Calculated properties

Within PBEsol, a (110) film of PdCd (thickness ≈ 11 Å) is found to have a work function of 4.30 eV. The (100) surface of BiInO3 (Pna21) (6.0 Å film) was studied in HSE06, where its calculated band gap equals 3.72 eV. Within r2SCAN, a neutral Na vacancy defect in Na2CrO4 (I-42m, no. 121) (28-atom simulation cell) is found to have a mean outward shift of the defect site's first shell of neighbours of 0.541 Å and a largest shift of a host atom of 0.824 Å. The (100) surface of BeAg2SnS4 (I-4) (14.1 Å film) was studied in MS0, where its ionization energy equals 5.50 eV. A neutral Te vacancy (site 3 of 3) in Zn6S2SeTe3 (Cm) (36-atom cell) was studied in r2SCAN+D3(BJ)+SOC, where its calculated widest gap near the Fermi level equals 1.260 eV and its calculated gap between filled and empty levels equals 1.260 eV. Within PBEsol, the (11-20) surface of ScInS2 (P63/mmc) (5.5 Å film) is found to have an ionization energy of 4.40 eV. Sr on the W site in wolframite-type MgWO4 (1 out of 8) was studied in r2SCAN+D3(BJ)-ATM (remark: doubtful: it includes the strain energy of another functional's geometry), where its substitution energy equals 8.85 eV. Within r2SCAN+rVV10, ordered WTe0.75S1.25 (Pm, no. 6) (remark: doubtful: it includes the strain energy of another functional's geometry) is found to have an energy of mixing from WTe2 and WS2 in the Pmn21 structure of -13.16 meV/atom. the BaCuZn2(11-20) surface (R-3m, no. 166) (4.3 Å thick layer) was studied in SOGGA, where its calculated band gap equals 0.00 eV. Ti2Au3 (P4/nmm, no. 129) was studied in PBEsol, where its elastic constant C13 equals 132.5 GPa, its elastic constant C33 equals 273.0 GPa, its elastic constant C44 equals 87.47 GPa, its largest spin moment on one atom equals 0.235 μB and its Poisson's ratio (Hill average) equals 0.347. Within r2SCAN+D3(BJ), the Al2B3As3Sb2(010) surface (Imm2, no. 44) (5.6 Å thick layer) (remark: doubtful: the cells may differ in a second way, such as a distortion that only some of them made, so their differences needn't come from the stated change) is found to have a work function of 4.70 eV. Cd on the Ni site in trirutile-type NiTa2O6 (1 out of 4) was studied in PBEsol, where its calculated widest gap near the Fermi level equals 0.899 eV and its calculated gap between filled and empty levels equals 0.899 eV. Within LDA, the Rh4InSe8(001) surface (F-43m, no. 216) (10.5 Å thick layer) is found to have a work function of 5.47 eV. A neutral As vacancy defect (9-fold site) in Zr2TiPdNi3As4 (P1, no. 1) (supercell size: 33 atoms, reference: pure elements) was studied in PBEsol, where its defect formation energy equals 3.37 eV. Within rVV10, the MoNi2Si2(100) surface (P4/mbm, no. 127) (16.8 Å thick layer) (remark: doubtful: it includes the strain energy of another functional's geometry) is found to have a surface energy of 2.25 J/m2. Within PBEsol+D3, a sheet of In2S2Se is found to have an electron affinity of 5.80 eV. Within PBEsol, a (010) film of MnPdTe4 (approximately 8 Å in thickness, {11-20}-oriented in the parent hexagonal frame, nickel in place of the outermost manganese) is found to have a net moment of 0.23 μB/atom. Within r2SCAN, Ca4YSe5 (I4/mmm, no. 139) is found to have a density of states within about 0.4 eV of the Fermi level of 0.177 states/eV per atom. the SrIn5(10-10) surface (P6/mmm, no. 191) (4.5 Å thick layer) was studied in LDA (remark: doubtful), where its work function equals 4.08 eV. P on the O site (site 2 of 2) in K3YB2O6 (Pnnm, no. 58) (1 out of 24) was studied in LDA, where its calculated widest gap near the Fermi level equals 1.712 eV and its calculated gap between filled and empty levels equals 0.710 eV. Within vdW-DF3-opt2, the RbCaSb(100) surface (P4/nmm, no. 129) (10.7 Å thick layer) is found to have an ionization energy of 3.51 eV. Within PBEsol, the CaNi2Ga2(100) surface (I4/mmm, no. 139) (6.1 Å thick layer) is found to have a density of states within about 0.2 eV of the Fermi level of 0.528 states/eV per atom. the Cr2GaC(11-20) surface (R-3m, no. 166) (8.5 Å thick layer) was studied in SevenNet-0 (machine-learned potential), where its surface energy equals 2.47 J/m2. A neutral La vacancy defect in LaZnSi (P6_3/mmc, no. 194) (24-atom simulation cell) was studied in r2SCAN, where its density of states within about 0.4 eV of the Fermi level equals 0.496 states/eV per atom. Within MS1, a neutral In-on-Y antisite in CaYPt4In2 (P-6m2) (32-atom cell) is found to have a density of states within about 0.4 eV of the Fermi level of 0.430 states/eV per atom. A sheet of ZrSeHI (R3m, no. 160) (1 ML) was studied in HLE16 (remark: doubtful), where its electron affinity equals 4.23 eV. Within PET-OMAD-S (machine-learned potential), Ti2InS (R3m, no. 160) (remark: without LO-TO splitting) is found to have a top optical phonon of 416 cm-1. The (10-10) surface of MoNi5 (P-62m) (7.5 Å film) was studied in LDA (remark: doubtful: it includes the strain energy of another functional's geometry), where its surface energy equals 3.04 J/m2. Within rMS-RPBEl, a (101) film of CrAl4 (approximately 12 Å in thickness, {215}-oriented in the parent tetragonal frame, gold in place of the outermost aluminum) is found to have a density of states within about 0.2 eV of the Fermi level of 0.470 states/eV per atom, a spin polarisation near the Fermi level of -14.53 % and a largest spin moment on one atom of 3.387 μB. Within HSE06, La2PdNiSb2 (P-6m2, no. 187) is found to have a calculated band gap of 0.00 eV. Within WC, a (11-20) film of Ga4BP4Sb (with a thickness of about 8 Å, orientation given in the ordered crystal's own axes) is found to have a calculated band gap of 0.46 eV. Within HSE06, a neutral O interstitial defect in Y6RuI10 (P-1, no. 2) (supercell size: 34 atoms, reference: pure elements) (remark: doubtful: the cells may be in different spin or electronic states, so their differences needn't come from the stated change) is found to have a defect formation energy of -4.91 eV.